Calculated properties

compound	space group	system	theory	remark	result
In2Te2Se	Cc	Te vacancy, site 4a at 0.15 0.28 0.9	r²SCAN+rVV10 with HSE06 band edges	further charges may be stable	number of singly occupied orbitals in the +2 charge state 0.00; number of singly occupied orbitals in the 0 charge state 0.00; number of singly occupied orbitals in the -1 charge state 1; number of singly occupied orbitals in the -2 charge state 0.00
Na<sub>6</sub>MgS<sub>4</sub>	P6<sub>3</sub>mc, No. 186	point defect Li<sub>Mg</sub>	r²SCAN with HSE06 band edges	-	number of singly occupied orbitals in the +1 charge state 0.00; number of singly occupied orbitals in the 0 charge state 1; number of singly occupied orbitals in the -1 charge state 0.00
Ca<sub>5</sub>Ga<sub>2</sub>Sb<sub>6</sub>	Pbam, No. 55	point defect Ge<sub>Sb</sub>, 4h site at (0.02, 0.4, 0.5)	r²SCAN+rVV10 with HSE06 band edges	further charges may be stable	number of singly occupied orbitals in the 0 charge state 1; number of singly occupied orbitals in the -1 charge state 0.00
LaRhO<sub>3</sub>	Pnma, No. 62	point defect Zr<sub>La</sub>	r²SCAN with HSE06 band edges	further charges may be stable	number of singly occupied orbitals in the +1 charge state 0.00; number of singly occupied orbitals in the 0 charge state 1